Calculated properties

compound; space group; case; theory; remark; ionization potential [eV]; experimental value
In5As3Sb2; I-4m2; (100) surface, 4.4 Å film; PBE+D4; -; 4.75; -
orthorhombic TaIrS₄; Pmn2₁; 2D form, 1 layer; PBE+D3(BJ); -; 5.77; -
WMoSSe3; Pmn21; sheet, 2 layers; DFT (LDA); doubtful; 5.02; -
Pb2SSe; R3m; (11-20) surface, 8.4 Å film; HSE06@PBE; -; 4.94; -
rhombohedral Cd₄SSeTe₂(112̄0) surface; R3m; 8.8 Å film; DFT-r2SCAN; -; 5.77; -
HgGeNAs; P3m1; (11-20) surface, 7.7 Å film; DFT-PBE; -; 5.18; -
wurtzite cadmium telluride(101̄0) surface; -; 16.2 Å film; revPBE; -; 5.25; CdTe (F-43m): ionisation energy 5.72 eV
tetragonal HfThSi₂O₈(1 0 0) surface; I4̄m2; 6.9 Å film; DFT-HSE06; -; 8.10; -
orthorhombic tin monoxide; Pmn2₁; 2D form, 3 layers; PBE0@PBE; -; 5.94; SnO (P4/nmm): ionisation energy 4.65 eV (film, p-type, measured in air, photoelectron spectroscopy in air)
Si2P2O; Cmc21; (010) surface, 6.4 Å film; DFT (LDA); -; 5.43; -
Bi4S3Te3; C2/m; sheet, 2 layers; DFT (LDA); -; 5.42; -
MgGeN2; P3m1; (11-20) surface, 8.0 Å film; RPBE; -; 4.53; -
trigonal Si₃Ge₂Sn(112̄0) surface; P3m1; 6.0 Å film, hydrogen-capped; HSE03; -; 5.03; -
monoclinic gallium niobate(1 0 0) surface; C2/m; 17.9 Å film; RPBE; -; 7.54; -
BiSbS3; -; sheet; DFT (LDA); -; 6.19; -
monoclinic SiGe(1 1 0) surface; C2/c; 9.9 Å film, hydrogen-capped; DFT-PBEsol; -; 4.73; -
SnPt2S6; C2/m; sheet, 2 layers; rev-vdW-DF2; -; 6.25; -
2H-molybdenum ditelluride; -; 2D form, 1 layer; DFT-r2SCAN; -; 4.99; MoTe2 (P63/mmc): ionisation energy 4.9 eV ((0001) face, photoemission)
tetragonal GaAl₂As₃(1 0 0) surface; I4̄m2; 4.0 Å film; PBE+D3(BJ); -; 5.35; -
monoclinic Sb₂SSeTe; Pm; 2D form, 2 layers; r2SCAN+D3(BJ); doubtful; 4.86; -
hexagonal indium monosulfide; P6₃/mmc; 2D form, 4 layers; HSE06@PBE; -; 6.36; -
trigonal MgCdS₂(112̄0) surface; P3m1; 4.1 Å film; PBE0@PBE; -; 7.55; -
magnesium titanate; -; (0001) slab, about 9 Å thick; DFT (LDA); -; 6.33; -
rhombohedral CdGeSe₂; R3m; 2D form, 1 layer; DFT (LDA); doubtful; 6.05; -
orthorhombic cesium oxide(0 0 1) surface; Pnnm; 8.4 Å film; HSEsol; -; 1.95; -
monoclinic yttrium tantalate(0 0 1) surface; P2₁; 10.6 Å film; DFT-PBEsol; -; 3.59; -
rhombohedral cadmium iodide; R3̄m; 2D form, 3 layers; PBE+D3(BJ); -; 6.24; -
SnGeBi₂Sb₂Te₈; -; 2D form; SCAN; doubtful; 4.65; -
beta-copper(I) tetraiodomercurate(II); I4̄2m; (1 0 1) facet, 16.7 Å film; DFT (LDA); -; 5.53; -
monoclinic Mo₂SSe₃; P2/m; 2D form, 3 layers; DFT-PBE; doubtful; 4.74; -
hexagonal NaSnN(112̄0) surface; P6₃mc; 6.6 Å film; DFT-HSE06; -; 3.79; -
rock-salt magnesium selenide(1 1 0) surface; Fm3̄m; 5.8 Å film; DFT-HSE06; -; 5.04; -